Computed values

Cu1 Rb1 S4 [C2/c] / DFT (r2SCAN) / ρ_calc 3.04 g/cm³ / decomposition energy ΔE_d (compound minus competing phases) 15 meV per atom / cohesion energy 3.25 eV per atom
HfTlPb [P4/nmm] / DFT (r2SCAN) / formation energy per atom 0.1 eV per atom
Bi1 Se1 [I4/mmm] / r2SCAN+rVV10 / ρ_calc 7.96 g/cm³ / decomposition energy ΔE_d (compound minus competing phases) 111 meV per atom / cohesion energy 2.88 eV per atom / density of states at the Fermi energy 0.13 per eV per atom; vs observed: Bi1 Se1 (nevskite, P-3m1): density 8.31 g/cm³
Cl1 Ga1 O3 Sr2 [P4/nmm] / hybrid DFT (HSE06) / computed smallest direct gap 4.75 eV
Cu3 K1 Te3 [Pm-3n] / r2SCAN+rVV10 / mean atomic volume 27 Å³ per atom
LuPd2Ge2 [I4/mmm] / DFT-PBEsol / net magnetic moment μ 0.0 μB per atom
La3 N1 Ru1 [Pnma] / DFT (r2SCAN) / net magnetic moment μ 0.0 μB per atom
ZrNF [R-3m] / DFT (r2SCAN) / mean atomic volume 12 Å³ per atom
Ge1 O6 Sb1 Y1 [R3] / a calculation of effective masses (r2SCAN on HSE06's structure, without spin-orbit coupling) (remark: or more) / largest principal effective mass of holes 50 m_e
MgP4 [P21/c] / DFT (r2SCAN) / largest principal effective mass of holes 1.06 m_e / splitting between the top two valence bands at the VBM 0.59 eV / minimum CB to CB+1 separation ΔE_min around the CBM 0.69 eV / minimum VB1–VB2 splitting over states near the VBM 0.50 eV / magnitude of the exchange splitting of the conduction band edge 0.00 eV / absolute VBM offset between spin channels 0.00 eV
Cs1 H3 Sn1 [R3m] / r2SCAN+rVV10 / computed smallest direct gap 1.59 eV
Mg2 O6 Sc1 Ta1 [R3], gap: HSE06 / the Bethe-Salpeter equation (on r2SCAN's bands, from HSE06's gap) / excitation energy of the lowest bright exciton (using the HSE06 band gap) 5.03 eV
LiBaBiTe [I4/mmm] / r2SCAN+rVV10, for the best-conducting or the mean polarisation / lowest plasmon energy for the most conductive or the average polarisation 2.13 eV
Al2 Ir1 Rh1 [P4/mmm] / DFT (r2SCAN) / ρ_calc 10.90 g/cm³ / decomposition energy ΔE_d (compound minus competing phases) -4 meV per atom / cohesion energy 6.04 eV per atom / density of states at the Fermi energy 0.26 per eV per atom
double perovskite Cs2BiCuBr6 / r2SCAN+rVV10 / m*_DOS,e 0.75 m_e / effective electron mass m_n* in the direction of lowest mass 0.29 m_e / effective electron mass m_n* in the direction of largest mass 0.29 m_e / interband spacing to the next-higher band at the electron band edge 2.39 eV / m*_DOS,h 1.35 m_e / m_h* along the lightest direction 0.48 m_e
Ag3 Ga1 [Pmmn] / DFT (r2SCAN) / formation energy per atom 0.0 eV per atom